Within PBEsol, the band of the bend of OH bonded to Si (the lower in wavenumber of 2 such; 2 modes per cell) at the reacting site before the step Al-O-H* + HfCl4 → Al-O-HfCl3* + HCl (earlier: AlMe3 monomer binds at O-H and loses Me as CH4, then H2O replaces the grafted group's Me with OH, releasing CH4 (twice)) on α-cristobalite SiO₂(101) surface with 4.9 single silanol groups per nm² (lateral cell size 1.6 nm²) (remark: not checked against measurements; less sure, as it couples to atoms that were held) is found to have an infrared intensity per cell for polarization perpendicular to the surface of 27 km/mol.